[r²SCAN] (In, Gd)-codoped w-AlN with In on 12.5% and Gd on 12.5% of cation sites, zero external stress, random alloy modelled by one Al36In6Gd6N48 SQS, no domain walls (remark: the same calculation in r2SCAN+rVV10 missed its lab check): piezoelectric modulus d33 = 7.8 pm/V, piezoelectric modulus d31 = -3.4 pm/V, piezoelectric modulus d15 = -4.4 pm/V, effective thin-film piezoelectric constant d33,f, clamped in plane, along c = 5.19 pm/V
[r2SCAN+rVV10] charge-compensated Y/Ga co-doped polar orthorhombic Hf0.5Zr0.5O2 (Pca2_1) with Y on 3.12% and Ga on 3.12% of cation sites and vacancies on 1.56% of O sites, fully relaxed (zero stress), one Hf15Zr15YGaO63 SQS realization, single ferroelectric domain, Voigt axes 1 ∥ long lattice vector and 3 ∥ P counted from fluorite (remark: not checked against measurements): piezoelectric modulus d33 = -1.9 pm/V, piezoelectric modulus d31 = -1.8 pm/V, piezoelectric modulus d32 = -2.4 pm/V, piezoelectric modulus d15 = -1.8 pm/V, piezoelectric modulus d24 = 9.6 pm/V, effective thin-film piezoelectric constant d33,f, clamped in plane, along c = -3.21 pm/V
[r2SCAN+rVV10] wurtzite AlN with Mg and Zr substituting for 25% and 25% of all cations, respectively, and successively filling neighboring (0001) planes, Al24Mg12Zr12N48 supercell, zero stress, monodomain (remark: this method missed its lab check): piezoelectric modulus d33 = 11.5 pm/V, piezoelectric modulus d31 = -4.9 pm/V, piezoelectric modulus d15 = -7.6 pm/V, effective thin-film piezoelectric constant d33,f, clamped in plane, along c = 6.57 pm/V
[LDA] Si-doped wurtzite GaN with Si on 6.25% of cation sites and charge-compensating vacancies on 2.08% of cation sites, zero external stress, random alloy modelled by one Ga44Si3N48 SQS, no domain walls (remark: the same calculation in r2SCAN+rVV10 missed its lab check): piezoelectric modulus d33 = 2.8 pm/V, piezoelectric modulus d31 = -1.5 pm/V, piezoelectric modulus d15 = -3.5 pm/V, effective thin-film piezoelectric constant d33,f, clamped in plane, along c = 2.12 pm/V
[HSE06] Lu-substituted wurtzite Ga0.75Sc0.25N (2.08% cation-site substitution), zero external stress, random alloy modelled by one Ga35Sc12LuN48 SQS, no domain walls (remark: the same calculation in r2SCAN+rVV10 missed its lab check): piezoelectric modulus d33 = 8.9 pm/V, piezoelectric modulus d31 = -3.5 pm/V, piezoelectric modulus d15 = -3.2 pm/V, effective thin-film piezoelectric constant d33,f, clamped in plane, along c = 5.72 pm/V
[PBEsol] La-substituted wurtzite Al0.83Sc0.17N (4.17% cation-site substitution), zero external stress, random alloy modelled by one Al38Sc8La2N48 SQS, no domain walls (remark: the same calculation in r2SCAN+rVV10 missed its lab check): piezoelectric modulus d33 = 12.0 pm/V, piezoelectric modulus d31 = -4.8 pm/V, piezoelectric modulus d15 = -4.6 pm/V, effective thin-film piezoelectric constant d33,f, clamped in plane, along c = 7.48 pm/V
[PBEsol] polar orthorhombic (Pca21) ZrO2 with Sc on 6.25% of the cation sites and F on 3.12% of the anion sites, stress-free, one quasi-random Zr30Sc2O62F2 cell, single domain, axis 1 the long one and 3 along the polarization as counted from fluorite (remark: not checked against measurements): piezoelectric modulus d33 = -2.2 pm/V, piezoelectric modulus d31 = -2.5 pm/V, piezoelectric modulus d32 = -3.0 pm/V, piezoelectric modulus d15 = -3.4 pm/V, piezoelectric modulus d24 = 8.7 pm/V, effective thin-film piezoelectric constant d33,f, clamped in plane, along c = -3.93 pm/V
[r²SCAN] Sn-alloyed polar Pca2₁ ZrO2 with Sn on 6.25% of cation sites, fully relaxed (zero stress), one Zr30Sn2O64 SQS realization, single ferroelectric domain, Voigt axes 1 ∥ long lattice vector and 3 ∥ P counted from fluorite (remark: not checked against measurements): piezoelectric modulus d33 = -3.1 pm/V, piezoelectric modulus d31 = -8.5 pm/V, piezoelectric modulus d32 = -2.8 pm/V, piezoelectric modulus d15 = -6.1 pm/V, piezoelectric modulus d24 = 7.0 pm/V, effective thin-film piezoelectric constant d33,f, clamped in plane, along c = -5.58 pm/V
[LDA] polar orthorhombic HfO2 doped with 6.25% Si (cation-site basis), dopant-ordered by filling adjacent cation planes perpendicular to the Pca2_1 c axis in turn, σ = 0, Hf30Si2O64 simulation cell, monodomain, direction 1 = longest axis, direction 3 = +P defined from the fluorite structure (remark: not checked against measurements; uncertain, as one strain is very soft): piezoelectric modulus d33 = -2.1 pm/V, piezoelectric modulus d31 = -3.1 pm/V, piezoelectric modulus d32 = -1.3 pm/V, piezoelectric modulus d15 = -3.5 pm/V, piezoelectric modulus d24 = 7.8 pm/V
[HSE06] polar orthorhombic (Pca21) ZrO2 with Y on 12.5% of the cation sites and compensating vacancies on 3.12% of the O sites, stress-free, one quasi-random Zr28Y4O62 cell, single domain, axis 1 the long one and 3 along the polarization as counted from fluorite (remark: not checked against measurements; a more distorted form of the stress-free polar phase is lower): piezoelectric modulus d33 = -0.8 pm/V, piezoelectric modulus d31 = -0.9 pm/V, piezoelectric modulus d32 = -2.4 pm/V, piezoelectric modulus d15 = -0.7 pm/V, piezoelectric modulus d24 = 9.4 pm/V, effective thin-film piezoelectric constant d33,f, clamped in plane, along c = -1.89 pm/V
[PBEsol] Sm-doped polar orthorhombic ZrO2 (Pca2₁) with Sm on 12.5% of cation sites and charge-compensating vacancies on 3.12% of O sites, fully relaxed (zero stress), one Zr28Sm4O62 SQS realization, single ferroelectric domain, Voigt axes 1 ∥ long lattice vector and 3 ∥ P counted from fluorite (remark: not checked against measurements; a more distorted form of the stress-free polar phase is lower): piezoelectric modulus d33 = -2.5 pm/V, piezoelectric modulus d31 = 2.3 pm/V, piezoelectric modulus d32 = -2.7 pm/V, piezoelectric modulus d15 = 0.7 pm/V, piezoelectric modulus d24 = 14.1 pm/V, effective thin-film piezoelectric constant d33,f, clamped in plane, along c = -2.72 pm/V
[PBEsol] wurtzite Al0.75Sc0.25N co-doped with Be on 8.33% of cation sites and O on 8.33% of anion sites, zero external stress, random alloy modelled by one Al32Sc12Be4N44O4 SQS, no domain walls (remark: the same calculation in r2SCAN+rVV10 missed its lab check): piezoelectric modulus d33 = 19.8 pm/V, piezoelectric modulus d31 = -6.9 pm/V, piezoelectric modulus d15 = -2.3 pm/V, effective thin-film piezoelectric constant d33,f, clamped in plane, along c = 12.18 pm/V